Task: estimate the rev-vdW-DF2 result for cyclo-CH(CH2CH3)CH2CH2CH2CH2_ads at the Rh(211) surface.
Answer: longest C-C bond length within the adsorbate 1.55 Å

Q: What does rev-vdW-DF2 give for Si(CH3)(OC(CH3)(CHC(CH3)(O))) on Ru(0001)?
A: The longest C-C bond length within the adsorbate is 1.52 Å.

Q: What does rev-vdW-DF2 give for NiO(CH2CHCH2) adsorbed on Ni(111)?
A: The longest C-C bond length within the adsorbate is 1.49 Å and the Ni-O bond length within the adsorbate is 1.85 Å.